Calculated properties

Crystal	Symmetry	System	Functional	Remark	Result
carborundum	P6₃mc, hexagonal	primary knock-on silicon atom, 4H, one of the inequivalent sites, 4 bonds to C, 192-atom cell, T = 0 K, recoil ~3° off [0001], 3° off the vector to a bonded neighbor, impact parameter b = 0.1 Å for C lying 1.9 Å ahead	r2SCAN molecular dynamics	-	maximum excursion d_max of the primary knock-on atom (PKA) following a recoil of 35.7 eV 1.48 Å; maximum excursion d_max of the primary knock-on atom (PKA) following a recoil of 42.8 eV 1.68 Å; maximum excursion d_max of the primary knock-on atom (PKA) following a recoil of 51.4 eV 1.89 Å; maximum excursion d_max of the primary knock-on atom (PKA) following a recoil of 56.3 eV 2.03 Å; maximum excursion d_max of the primary knock-on atom (PKA) following a recoil of 61.6 eV 2.44 Å; maximum excursion d_max of the primary knock-on atom (PKA) following a recoil of 67.5 eV 5.08 Å
subsurface O interstitial in Ru/Si-terminated RuSi(110) with the CsCl structure	-	O coverage 9.6 atoms/nm² (7 per cell), most weakly bound atom at its most stable site 2.15–4.3 Å below the surface, the rest staying adsorbed	rev-vdW-DF2	this method missed its lab check on pure metals; the layer reconstructs the surface, and other reconstructions may be lower; a whole plane shifted sideways, so it may depend on the slab's size; reference state: metastable, as a structure with another adatom moved lies lower	E_rel with respect to O_ads 2.79 eV
zirconium disulphide	P-3m1, trigonal	1T, (0001)[-1100] shear deformation, relaxed-stress conditions for all other components	r2SCAN+rVV10	the indices depend on the axes' setting, which may be turned 180° about c from the usual one	elastic strain energy per atom at a shear strain of 17.5% 16.1 meV per atom
In-Zn-O in the amorphous phase (In:Zn at. ratio 2:1)	-	O atom (bonded to 3 In and 1 Zn; 3.15 Å from the defect) at an O vacancy (charge 0; the missing O was bonded to 3 In; nearest metals In at 1.6 Å, In at 2.0 Å, In at 2.1 Å, Zn at 3.6 Å and Zn at 3.6 Å)	HSE06 on r2SCAN geometries	such values missed their lab check; a learned potential made the glass	NQCC C_Q for ¹⁷O 3.77 MHz
N on C's site with added H near the interface of nitrided SiO2 on the polar faces of 4H-SiC	-	6.4 Å into 4H-SiC from interface 1, Si face (0001) of 4H-SiC against nitrided SiO₂	r2SCAN meta-GGA	one site in one model; not checked against measurements	binding energy (positive if bound) relative to interstitial H 4.9 Å into the 4H-SiC, Fermi level at mid-gap of 4H-SiC 0.66 eV; binding energy (positive if bound) relative to interstitial H 4.9 Å into the 4H-SiC, Fermi level at the CBM of 4H-SiC 0.83 eV
Si→S substitution at the coincident-site-lattice interface of C54 TiSi₂(001) and TiN(111) with N termination	-	solute density one per 1.38 nm², 7:19 coincidence cell, 4.2° rotation, TiN strained by -3.1% and -3.6%, cell setting with a shortest and c longest	r2SCAN meta-GGA	not checked against measurements; an idealized interface, with no sites tried inside the TiN	impurity segregation energy at the most favourable site with respect to a substitutional lattice site in bulk TiSi₂ (negative = exothermic) -0.70 eV
gaseous Mg(CF3)Cl	-	name: chloro(trifluoromethyl)magnesium	binary-encounter-Bethe (BEB) theory on G0W0 levels//ωB97X-D3(BJ)	not checked against measurements	electron-impact ionisation rate coefficient for Maxwellian electrons at kT = 2 eV 1.4e-16 m³/s; electron-impact ionisation rate coefficient for Maxwellian electrons at kT = 3 eV 1.4e-15 m³/s; electron-impact ionisation rate coefficient for Maxwellian electrons at kT = 5 eV 1.1e-14 m³/s; electron-impact ionisation rate coefficient for Maxwellian electrons at kT = 10 eV 6.5e-14 m³/s
hafnium(IV) oxide	Pca2₁, orthorhombic	La_Hf center, spin state with total moment 2 μB for defect charge +1 and 1 μB for defect charge 0, metastable form of the defect at charge 0	HISS	the same atoms are lower as another defect; such values missed their lab check	full width at half maximum of the emission band at 0 K for electron capture at charge +1 0.66 eV
Rh(In) Σ11 (113)/[1-10] symmetric tilt grain boundary, fcc Rh host with In at the boundary	-	solute at its minimum-energy site, area per solute 0.84 nm²	r2SCAN meta-GGA	-	closest In-Rh separation at the solute atom 2.74 Å; Bader charge of solute In 0.80 e; V_Vor(In solute) 15.4 Å^3
Mo segregated at the fcc Cu Σ5 (210)[001] symmetric tilt GB	-	substitutional at Cu site, 1.17 solute atoms/nm²	DFT-LDA	the functionals differ on the solute's moment	magnetic moment of the Mo impurity 0.00 μ_B
anatase (titanium(IV) oxide)	-	N_O center, spin state with total moment 1 μB for defect charge +4 and 2 μB for defect charge +3, metastable form of the defect at charge +4	HISS	it has rearranged away from the named sites; one charge is never the lowest (negative U); such values missed their lab check	energy released on relaxing charge state +4 from the equilibrium geometry of charge state +3 to its own 2.67 eV
amorphous SiO₂ (OSiMe3: 2.1 nm⁻², OH: 2.1 nm⁻²)	-	O atom (in C5H10O2; bonded to C, and to Si of the surface) of reacted tBuCOOH (turned into C6H13O2 (with CH3 from the slab, on Si)), θ = 0.69 nm⁻²	HSE06 ΔSCF on r2SCAN+rVV10 geometries	its lab check passed, but had no case like this; one small patch, and a learned potential made the glass; the surface is metastable, as it has a lower form; other products may be lower	O 1s binding energy (referenced to the vacuum level of the adsorbate-free surface, calibrated to one measured line) 536.32 eV; ΔBE(O 1s) vs. the substrate peak -1.22 eV
Ga dangling bond back-bonded to three N atoms near the interface of SiO₂ on the polar faces of Al₀.₂₅Ga₀.₇₅N	-	0.6 Å into the Al0.25Ga0.75N from interface 1, the metal face, (0001), of Al0.25Ga0.75N against SiO2, total charge 0, reaction: Ga-H + H′2 → Ga-H′ + HH′	RPBE + transition-state theory with a kT/h prefactor	one path at one site in one model; more than one step, with one saddle converged; not checked against measurements	decadic logarithm of the forward rate constant in 1/s, corrected for zero-point energy, at 125 °C 5.8; decadic logarithm of the forward rate constant in 1/s, corrected for zero-point energy, at 400 °C 8.9; log10(k_rev/s⁻¹) with zero-point energy correction at 125 °C 5.9; log10(k_rev/s⁻¹) with zero-point energy correction at 400 °C 9.0
reaction Al(C2H5)3* → Al(C2H5)2* + C2H5* on Al-terminated γ-TiAl(110) precovered with 3.7 N(CH3)2 per nm²	-	surface cell area 1.37 nm²	r2SCAN+rVV10//rev-vdW-DF2	the same calculation in rev-vdW-DF2 missed its lab check on clean surfaces' barriers; the barrier may be far too high, as the path may not begin at the reactant's lowest pose; the layer rearranges into a higher form than its reference, and a lower one may exist; getting through the layer probably has a higher barrier; the slab's lower magnetic state isn't used	energy of the activated complex relative to the reactant in the gas phase 0.04 eV
hafnium zirconate	Pc, monoclinic	F_O–W_Hf center, polar orthorhombic phase, Hf and Zr in alternate (001) planes, charge -1, spin 1, on the O site with 2 Hf and 1 Zr at a mean 2.11 Å, about C1 symmetry, nucleus: Zr with 7 O at 2.07 to 2.34 Å and 1 W at 2.81 Å, 2.81 Å from the atom with the most spin	PBEsol on HSE06 geometries	hardly checked against measurements for such a metal; the isotropic part lacks core polarization	b(⁹¹Zr) (axial hf coupling, A∥ = a + 2b) 1.03 MHz
gallium(III) antimonide	F-43m, cubic	sheared along [110] on (001), cell otherwise free to relax	r2SCAN meta-GGA	-	shortest Ga–Sb bond length at peak stress among bonds present in the unstrained crystal 2.58 Å; maximum Ga–Sb bond length at peak stress (bonds as defined in the unstrained crystal) 2.88 Å
interstitial H in amorphous In-Zn oxide (In:Zn = 5:1)	-	-	DD-PBE0	a learned potential made the glass; the activation energy is too high, to judge by measurements; some of HISS's saddles weren't converged	σ(E_m) for long-range migration from the deepest site, over samples, q = +1 0.10 eV
SiH₂Cl₂* ⟶ SiH₂Cl* + Cl* on a 5.1 nm⁻² F-precovered, Si-terminated IrSi(011) surface (b < a < c)	-	surface cell area 1.57 nm²	harmonic transition-state theory on optB88-vdW//rev-vdW-DF2	the same calculation in rev-vdW-DF2 missed its lab check on clean surfaces' barriers; only an estimate, as no saddle converged	log10(k_rev/s⁻¹) at 300 °C, per site at unit coverages 4.0
wurtzite Zn₀.₆₇Mg₀.₃₃O with 4.17% of the anions replaced by S	-	zero stress, single Zn₃₂Mg₁₆O₄₆S₂ SQS, homogeneous polarization switching via the nonpolar h-BN-like phase	DFT (PBEsol)	the same calculation in r2SCAN+rVV10 missed its lab check; real films switch at far lower fields	intrinsic coercive field from max. dE/dP along the path, forward switching 12.6 MV/cm; homogeneous-switching coercive field from the path's steepest slope, backward 11.8 MV/cm
V_O–H complex near the a-HfO₂/a-SiO₂ interface, model 2	-	0.3 Å deep in a-HfO₂, measured from interface 1	HSE06 hybrid DFT	one site in one model	integrated spin density in charge state +1 0.00 μ_B; shortest interatomic distance from the H atom to a bonded neighbour, Si, charge state +1 1.491 Å; IAO charge of the H atom, charge state +1 -0.23 e
aluminium nitride	-	Ge_Al–Ge_Al center, charge +1, spin 1/2, about Cs symmetry, nucleus: Ge with 4 N at 1.94 to 2.20 Å, part of the defect and with the most spin	r2SCAN on HSE06 geometries	this charge is never the stable one; the isotropic part lacks core polarization	isotropic component of the germanium-73 hyperfine tensor -764 MHz; b(⁷³Ge) (hyperfine tensor with A∥ = a + 2b) -6.51 MHz
surface reaction HBr(a) → Br(a) + H(a) over Al-terminated Al₃Ta(110) precovered by Br at 7.2 per nm²	-	surface cell area 1.4 nm²	r2SCAN+rVV10//rev-vdW-DF2	the same calculation in rev-vdW-DF2 missed its lab check on clean surfaces' barriers; the layer has a lower arrangement that the search missed; the surface itself rearranges; may include a further rebuilding of the surface; the saddle is mainly another motion than the bond's breaking	change in transition-state energy from the clean surface, with both energies relative to the gas 0.25 eV
gaseous AsS	-	name: arsenic monosulfide	binary-encounter-Bethe (BEB) theory on G0W0 levels//ωB97X-D3(BJ)	not checked against measurements	electron energy at the peak of the ionisation cross section 54 eV
copper dialuminide	I4/mcm, tetragonal	random substitution of aluminum by sulfur, Al-site fraction 4%, overall site fraction 2.9/100, no phonons, direction-averaged	LDA + Kubo-Greenwood on PBEsol geometries	many defects may have changed form on relaxing	residual resistivity ρ_0 23.3 uOhm cm; residual resistivity per unit defect concentration 8.2 μΩ cm per % of sites